Simulation summary

TiVO4 in Pmc2_1, orthorhombic, biaxial ε∥ = +1.5%, (001) plane | MS2 | magnetic moment per atom: 0.17 μ_B/atom
InMn4NiSe8 in F-43m, cubic | PBEsol+SOC | magnetic moment per atom: 0.98 μ_B/atom
Mn6NiBi2 in P-62m, -2% biaxial strain in the (10-10) plane | r²SCAN | magnetic moment per atom: 0.05 μ_B/atom
Mn2IrAl2B2 in Cmmm, orthorhombic | PBEsol | magnetic moment per atom: 0.14 μ_B/atom
Sr2HfMoO6 in Fm-3m, cubic, keeping the Ba2HfMoO6 lattice | r²SCAN+rVV10 (remark: doubtful: the cells may be in different spin or electronic states, so their differences needn't come from the stated change) | magnetic moment per atom: 0.20 μ_B/atom
NbWCo10 in P312, trigonal, at a pressure of 4.5 GPa | r²SCAN | magnetic moment per atom: 1.14 μ_B/atom
Co2AgCu in R-3m, rhombohedral, ↑↑↓↓ spin order | PBEsol | magnetic moment per atom: 0.00 μ_B/atom
Mn4Ni5 in I4/mmm, +3% biaxial strain in the (001) plane | r²SCAN (remark: not the ground state) | magnetic moment per atom: 2.02 μ_B/atom